Simulation summary

formula	system	method	remark	Cl-Si bond distance [angstrom]	perpendicular height above the outermost heavy atom of the adsorbate-free substrate [angstrom]
bare Cu(111)	Cl atom (bonded to Si) of intact adsorbed SiCl3, coverage 1.14 per nm²	r2SCAN+rVV10	-	2.06	3.5
surface-hydroxylated anatase TiO2(001) (4.7 OH_t/nm²)	Cl atom (in ClH2Si; bonded to Si) of the adsorbed product of the step O-H* + SiH2Cl2 → O-SiH2Cl* + HCl, coverage 0.78 per nm²	r2SCAN+rVV10	the real surface's full reconstruction is left out; the product may have lower forms	2.05	2.1
hydroxylated wurtzite ZnO(10-10) with 3.0 on-top OH, 3.0 μ-OH and 3.0 H2O per square nanometre	Cl atom (in ClH2Si; bonded to Si) of the adsorbed product of the step O-H* + SiH2Cl2 → O-SiH2Cl* + HCl, coverage 0.75 per nm²	r2SCAN+rVV10	the product may have lower forms	2.08	1.3
amorphous HfO2 bearing 6.7 OH groups per square nanometer	Cl atom (bonded to Si; one of 3 alike) of intact adsorbed Si2Cl6, coverage 0.84 per nm²	r2SCAN+rVV10	one small patch, and a learned potential made the glass; at best metastable, as a reacted form is lower	2.04	3.8